r²SCAN predicts that an In atom (bonded to 4 O at 2.03 to 2.11 Å) in amorphous In-Zn oxide (In:Zn = 5:1) (defect-free, quenched sample 6) (remark: such values missed their lab check, which had only other elements; a learned potential made the glass) has a quadrupole coupling C_Q of ¹¹⁵In of 205 MHz and a field-gradient asymmetry η of 0.25. r²SCAN gives an In atom (bonded to 5 O; 3.48 Å from the defect) at an O vacancy holding one H (charge -1; as H on metal; the missing O was bonded to 3 In; nearest metals In at 1.8 Å, In at 2.1 Å, In at 2.7 Å, In at 3.5 Å and In at 3.6 Å) in amorphous oxide of In and Zn in the atomic ratio 2:1 (remark: such values missed their lab check, which had only other elements; a learned potential made the glass; it may ionize in a larger cell; metals trap two of the electrons, and in HSE06 such forms are almost never as stable as charge +1) a quadrupole coupling C_Q of ¹¹⁵In of 87 MHz and a field-gradient asymmetry η of 0.38. r²SCAN gives an In atom (bonded to 6 O; 3.86 Å from the defect) at an O vacancy holding two H (charge +2; as one H on metal and a hydroxyl; the missing O was bonded to 1 In, 1 Ga and 1 Zn; nearest metals Zn at 1.9 Å, Ga at 1.9 Å, In at 2.3 Å, Ga at 3.3 Å and In at 3.7 Å) in non-crystalline In–Ga–Zn oxide with [In]:[Ga]:[Zn] = 3:2:1 (remark: such values missed their lab check, which had only other elements; a learned potential made the glass) a quadrupole coupling C_Q of ¹¹⁵In of 157 MHz and a field-gradient asymmetry η of 0.47. LAK on r²SCAN geometries gives an In atom (bonded to 6 O; 3.37 Å from the defect) at an O vacancy holding two H (charge 0; as two H on metals; the missing O was bonded to 3 In and 1 Ga; nearest metals Ga at 1.8 Å, In at 2.3 Å, In at 2.4 Å, In at 2.5 Å and In at 3.6 Å) in non-crystalline In–Ga–Zn oxide with [In]:[Ga]:[Zn] = 10:1:1 (remark: such values missed their lab check, which had only other elements; a learned potential made the glass; includes a lasting rearrangement of the glass) a quadrupole coupling C_Q of ¹¹⁵In of -425 MHz. LAK on r²SCAN geometries gives an In atom (bonded to 5 O; 3.41 Å from the defect) at interstitial H (charge -1; as a hydroxyl; nearest metals Ga at 2.4 Å, In at 2.7 Å, Ga at 3.0 Å, Ga at 3.3 Å and Ga at 3.4 Å) in amorphous In-Ga-Zn oxide (In:Ga:Zn = 1:4:1) (remark: such values missed their lab check, which had only other elements; a learned potential made the glass; metals trap two of the electrons, and in HSE06 such forms are almost never as stable as charge +1; includes a lasting rearrangement of the glass) a quadrupole coupling C_Q of ¹¹⁵In of 161 MHz. HSE06 on r²SCAN geometries predicts that an In atom (with a share of the trapped electrons; neighbours O at 2.18, 2.48 and 2.50 Å; nearest metal Zn at 3.24 Å; 2.26 Å from the defect) at an O vacancy holding two H (charge 0; as one H on metal and a hydroxyl; the missing O was bonded to 3 In; nearest metals In at 2.0 Å, In at 2.2 Å, In at 2.3 Å, Zn at 3.0 Å and In at 3.2 Å) in amorphous InGaZnO4 (remark: such values missed their lab check, which had only other elements; a learned potential made the glass; includes a lasting rearrangement of the glass) has a quadrupole coupling C_Q of ¹¹⁵In of -341 MHz and a field-gradient asymmetry η of 0.20. r²SCAN predicts that an In atom (bonded to 6 O at 2.11 to 2.44 Å) in amorphous oxide of In and Zn in the atomic ratio 1:5 (pristine structure from quench run 6) (remark: such values missed their lab check, which had only other elements; a learned potential made the glass) has a quadrupole coupling C_Q of ¹¹⁵In of 334 MHz and a field-gradient asymmetry η of 0.36. LAK on r²SCAN geometries gives an In atom (bonded to 6 O; 3.71 Å from the defect) at an O vacancy (charge 0; the missing O was bonded to 2 In and 2 Zn; nearest metals In at 1.7 Å, In at 2.0 Å, Zn at 2.1 Å, Zn at 2.5 Å and In at 3.6 Å) in amorphous oxide of In and Zn in the atomic ratio 1:1 (remark: such values missed their lab check, which had only other elements; a learned potential made the glass) a quadrupole coupling C_Q of ¹¹⁵In of -114 MHz. HSE06 on r²SCAN geometries predicts that an In atom (bonded to 6 O; 2.51 Å from the defect) at an O vacancy (charge 0; the missing O was bonded to 3 In; nearest metals In at 1.8 Å, In at 2.0 Å, In at 2.5 Å, Zn at 3.4 Å and Ga at 3.5 Å) in non-crystalline In–Ga–Zn oxide with [In]:[Ga]:[Zn] = 2:3:1 (remark: such values missed their lab check, which had only other elements; a learned potential made the glass) has a quadrupole coupling C_Q of ¹¹⁵In of 222 MHz. HSE06 on r²SCAN geometries predicts that an In atom (bonded to 6 O at 2.10 to 2.36 Å) (the 3rd highest in coupling of 3 such) in amorphous oxide of In and Ga in the atomic ratio 3:1 (pristine structure from quench run 8) (remark: such values missed their lab check, which had only other elements; a learned potential made the glass) has a quadrupole coupling C_Q of ¹¹⁵In of -199 MHz. r²SCAN predicts that an In atom (bonded to 6 O at 2.13 to 2.35 Å) (the higher in coupling of 2 such) in amorphous In-Ga-Zn oxide (In:Ga:Zn = 4:1:1) (defect-free, quenched sample 5) (remark: such values missed their lab check, which had only other elements; a learned potential made the glass) has a quadrupole coupling C_Q of ¹¹⁵In of 243 MHz and a field-gradient asymmetry η of 0.39. r²SCAN gives an In atom (neighbours O at 2.04, 2.05, 2.10, 2.16 and 2.35 Å; nearest metal In at 3.07 Å; 2.32 Å from the defect) at interstitial H (charge +1; as a hydroxyl; nearest metals In at 2.3 Å, Ga at 2.4 Å, Ga at 2.7 Å, In at 3.0 Å and In at 3.2 Å) in amorphous oxide of In and Ga in the atomic ratio 2:1 (remark: such values missed their lab check, which had only other elements; a learned potential made the glass) a quadrupole coupling C_Q of ¹¹⁵In of -249 MHz and a field-gradient asymmetry η of 0.80. LAK on r²SCAN geometries gives an In atom (bonded to 6 O; 2.65 Å from the defect) at interstitial H (charge -1; as a hydroxyl; nearest metals Ga at 2.2 Å, Ga at 2.3 Å, In at 2.7 Å, Ga at 3.3 Å and Ga at 3.6 Å) in amorphous oxide of In and Ga in the atomic ratio 1:5 (remark: such values missed their lab check, which had only other elements; a learned potential made the glass; the structure isn't a minimum in HSE06; it may ionize in a larger cell; metals trap two of the electrons, and in HSE06 such forms are almost never as stable as charge +1) a quadrupole coupling C_Q of ¹¹⁵In of 268 MHz. LAK on r²SCAN geometries predicts that an In atom (bonded to 6 O; to 5 O without the defect; 3.29 Å from the defect) at interstitial H (charge -1; as a hydroxyl; nearest metals Ga at 2.3 Å, Ga at 2.4 Å, Ga at 2.6 Å, Ga at 3.0 Å and In at 3.3 Å) in amorphous oxide of In and Ga in the atomic ratio 1:2 (remark: such values missed their lab check, which had only other elements; a learned potential made the glass; metals trap two of the electrons, and in HSE06 such forms are almost never as stable as charge +1) has a quadrupole coupling C_Q of ¹¹⁵In of -212 MHz. r²SCAN predicts that an In atom (with a share of the trapped electrons; neighbours O at 2.17, 2.20 and 2.36 Å; nearest metal Zn at 2.91 Å; 2.06 Å from the defect) at an O vacancy holding one H (charge -1; as H on metal; the missing O was bonded to 2 In and 2 Zn; nearest metals Zn at 1.7 Å, Zn at 2.0 Å, In at 2.1 Å, In at 2.1 Å and In at 3.1 Å) in non-crystalline In–Ga–Zn oxide with [In]:[Ga]:[Zn] = 1:1:2 (remark: such values missed their lab check, which had only other elements; a learned potential made the glass; it may ionize in a larger cell; metals trap two of the electrons, and in HSE06 such forms are almost never as stable as charge +1) has a quadrupole coupling C_Q of ¹¹⁵In of -324 MHz and a field-gradient asymmetry η of 0.49. LAK on r²SCAN geometries predicts that an In atom (bonded to 5 O; 2.63 Å from the defect) at an O vacancy with one H 2.1 Å away (charge -1; as H on metal; the missing O was bonded to 2 In and 2 Zn; the metals nearest to the vacant site are In at 1.4 Å, Zn at 2.2 Å, Zn at 2.6 Å, Zn at 2.7 Å and In at 2.7 Å) in non-crystalline In–Ga–Zn oxide with [In]:[Ga]:[Zn] = 5:1:6 (remark: such values missed their lab check, which had only other elements; a learned potential made the glass; the structure isn't a minimum in HSE06; it may ionize in a larger cell; metals trap two of the electrons, and in HSE06 such forms are almost never as stable as charge +1) has a quadrupole coupling C_Q of ¹¹⁵In of -223 MHz. HSE06 on r²SCAN geometries gives an In atom (bonded to 6 O; to 5 O without the defect; 3.65 Å from the defect) at interstitial H (charge +1; as a hydroxyl; nearest metals Ga at 2.3 Å, Ga at 2.5 Å, In at 2.7 Å, In at 2.8 Å and Ga at 3.3 Å) in amorphous oxide of In and Ga in the atomic ratio 1:1 (remark: such values missed their lab check, which had only other elements; a learned potential made the glass; includes a lasting rearrangement of the glass) a quadrupole coupling C_Q of ¹¹⁵In of -307 MHz. LAK on r²SCAN geometries predicts that an In atom (bonded to 5 O and 1 H; to 6 O without the defect; 2.25 Å from the defect) at an O vacancy holding one H (charge +1; as H on metal; the missing O was bonded to 2 In and 2 Zn; nearest metals Zn at 2.0 Å, In at 2.3 Å, In at 2.3 Å, Zn at 3.0 Å and Zn at 3.1 Å) in non-crystalline In–Ga–Zn oxide with [In]:[Ga]:[Zn] = 2:1:3 (remark: such values missed their lab check, which had only other elements; a learned potential made the glass) has a quadrupole coupling C_Q of ¹¹⁵In of 261 MHz. r²SCAN gives an In atom (bonded to 5 O at 2.11 to 2.26 Å) in non-crystalline In–Ga–Zn oxide with [In]:[Ga]:[Zn] = 2:1:2 (pristine structure from quench run 5) (remark: such values missed their lab check, which had only other elements; a learned potential made the glass) a quadrupole coupling C_Q of ¹¹⁵In of 247 MHz and a field-gradient asymmetry η of 0.57. HSE06 on r²SCAN geometries predicts that an In atom (bonded to 4 O; to 5 O without the defect; 2.19 Å from the defect) at an O vacancy with one H 3.8 Å away (charge -1; as H on metal; the missing O was bonded to 3 In; the metals nearest to the vacant site are In at 1.8 Å, In at 1.9 Å, In at 2.2 Å, In at 3.5 Å and In at 3.5 Å) in In2O3 (amorphous) (remark: such values missed their lab check, which had only other elements; a learned potential made the glass; it may ionize in a larger cell; metals trap two of the electrons, and in HSE06 such forms are almost never as stable as charge +1) has a quadrupole coupling C_Q of ¹¹⁵In of -393 MHz. HSE06 on r²SCAN geometries predicts that an In atom (bonded to 6 O; 3.04 Å from the defect) at interstitial H (charge -1; as a hydroxyl; nearest metals In at 2.6 Å, Zn at 2.8 Å, In at 2.8 Å, In at 2.9 Å and In at 3.0 Å) in non-crystalline In–Ga–Zn oxide with [In]:[Ga]:[Zn] = 3:1:1 (remark: such values missed their lab check, which had only other elements; a learned potential made the glass; it may ionize in a larger cell; metals trap two of the electrons, and in HSE06 such forms are almost never as stable as charge +1; includes a lasting rearrangement of the glass; the sign means little, as η is near 1) has a quadrupole coupling C_Q of ¹¹⁵In of -136 MHz. HSE06 on r²SCAN geometries predicts that an In atom (bonded to 6 O; 3.68 Å from the defect) at interstitial H (charge -1; as H on metal; nearest metals Zn at 1.6 Å, Zn at 1.8 Å, Zn at 2.5 Å, In at 2.9 Å and Zn at 3.3 Å) in amorphous oxide of In and Zn in the atomic ratio 1:2 (remark: such values missed their lab check, which had only other elements; a learned potential made the glass; usually not the lowest form at this charge) has a quadrupole coupling C_Q of ¹¹⁵In of -152 MHz. HSE06 on r²SCAN geometries gives an In atom (bonded to 6 O; 3.62 Å from the defect) (the higher in coupling of 2 such) at interstitial H (charge -1; as H on metal; nearest metals Ga at 1.7 Å, In at 1.9 Å, In at 2.3 Å, Zn at 3.2 Å and Ga at 3.5 Å) in amorphous In-Ga-Zn oxide (In:Ga:Zn = 3:1:2) (remark: such values missed their lab check, which had only other elements; a learned potential made the glass; usually not the lowest form at this charge) a quadrupole coupling C_Q of ¹¹⁵In of -135 MHz. LAK on r²SCAN geometries gives an In atom (bonded to 5 O; to 6 O without the defect; 3.72 Å from the defect) at interstitial H (charge -1; as a hydroxyl; nearest metals Zn at 2.3 Å, In at 2.6 Å, Ga at 2.8 Å, In at 2.9 Å and Zn at 3.0 Å) in non-crystalline In–Ga–Zn oxide with [In]:[Ga]:[Zn] = 5:1:3 (remark: such values missed their lab check, which had only other elements; a learned potential made the glass; it may ionize in a larger cell; metals trap two of the electrons, and in HSE06 such forms are almost never as stable as charge +1) a quadrupole coupling C_Q of ¹¹⁵In of -280 MHz.